Calculated properties

| Crystal | Space group | Case | Theory | Remark | Result | experimental value |
|---|---|---|---|---|---|---|
| ordered InAs₀.₂₅P₀.₇₅ | P4̄3m | neutral P-site vacancy (V_P), relative to the pure elements, supercell of 32 atoms | LDA | doubtful: it includes the strain energy of another functional's geometry | E_form 2.87 eV | - |
| CdGeBrCl5 | - | sheet | optB88-vdW | doubtful | mh* (harmonic average over directions) 2.904 m₀ | - |
| α-hafnium(112̄0) slab | - | slab thickness = 4.8 Å | r²SCAN | - | electron work function 3.39 eV | Hf (P63/mmc): work function = 3.53 eV (thermal work function, thermionic) |
| 1T-niobium disulfide | - | 2D slab, 5L | optB88-vdW | - | electron work function 5.63 eV | - |